Simulation summary

HSE06 hybrid DFT predicts that La3AgSiS7 (space group P6_3, hexagonal) has a formation energy of -1.80 eV/atom. r2SCAN+rVV10 predicts that RbNaAu2Te2 (space group Pmma, orthorhombic) has a formation energy of -0.65 eV/atom. r2SCAN+rVV10 gives Ag3NbSe3S (space group R3m, rhombohedral) a formation energy of -0.46 eV/atom. DFT (PBE) gives CeRh (space group Cmcm, orthorhombic) a formation energy of -0.75 eV/atom. r2SCAN+rVV10 predicts that ArThSn2O4 (space group P4/mmm) has a formation energy of -2.23 eV/atom. r2SCAN meta-GGA predicts that AgFeSe2 (space group Pna2_1, orthorhombic) has a formation energy of -0.32 eV/atom. r2SCAN meta-GGA gives Ba4Cd3O4S3 (space group P6_3mc, hexagonal) a formation energy of -2.00 eV/atom. HSE06 hybrid DFT predicts that Mg2NbN3 (space group Cmc2_1, orthorhombic) has a formation energy of -1.06 eV/atom.